First-principles data

Formula; Symmetry; Method; Remark; Enthalpy of mixing ΔH_mix from the Cc end members Ir2PdCuB2 and Ir2PdZnB2 [meV/atom]
Ir4Pd2ZnCuB4; P1; rSCAN; doubtful: it includes the strain energy of another functional's geometry; -2.871